BiMnO3 [Pnma], (100) surface, 5.6 Å film | r2SCAN | ionisation energy: 5.23 eV
K$_{2}$BaCd$_{2}$Te$_{4}$ [C2/m, no. 12], (010) surface, 4.6 Å film | r2SCAN | ionisation energy: 4.71 eV
PbAt2 [P63mc], sheet, 1 layer | HISS+SOC | ionisation energy: 5.89 eV
Sn$_{2}$SiGe$_{3}$ [I$\bar{4}$m2, no. 119], (100) surface, 6.3 Å film, hydrogen-capped | r2SCAN | ionisation energy: 4.63 eV
Zr$_{2}$Se$_{3}$Te [C2/m, no. 12], sheet, 1 layer | HSE06+D3 | ionisation energy: 5.51 eV
CsCrVCl$_{6}$ [P312, no. 149], (11$\bar{2}$0) surface, 6.2 Å film | r2SCAN | ionisation energy: 5.47 eV
KBiSTe [R3m, no. 160], (11$\bar{2}$0) surface, 4.3 Å film | r2SCAN | ionisation energy: 4.65 eV
GeO2 [Pnma], (001) surface, 12.2 Å film | HSE06 | ionisation energy: 8.35 eV
Pb$_{4}$CdS$_{5}$ [I4/m, no. 87], (001) surface, 5.9 Å film | r2SCAN | ionisation energy: 4.84 eV
ScAlO3 [P21/m], (010) surface, 6.5 Å film | PBEsol | ionisation energy: 5.50 eV
Cu2SnS2Se [Cmc21], (110) surface, 11.6 Å film | PBEsol | ionisation energy: 4.90 eV
Al$_{2}$B$_{2}$P$_{3}$Sb [R3m, no. 160], (11$\bar{2}$0) surface, 3.7 Å film | HLE17 | ionisation energy: 6.17 eV
Al$_{2}$MoO$_{6}$ [P4$_{2}$/mnm, no. 136], (001) surface, 17.1 Å film | r2SCAN | ionisation energy: 5.49 eV
GaP [P4$_{2}$/mnm, no. 136], (001) surface, 5.8 Å film | HSE06 | ionisation energy: 5.73 eV [experiment: GaP (F-43m): ionisation energy 6.01 eV]
YTaO$_{4}$ [I4$_{1}$md, no. 109], (110) surface, 4.9 Å film | HSE06 | ionisation energy: 8.71 eV
GaInAs$_{2}$ [Pmc2$_{1}$, no. 26], (110) surface, 3.6 Å film | r2SCAN | ionisation energy: 5.41 eV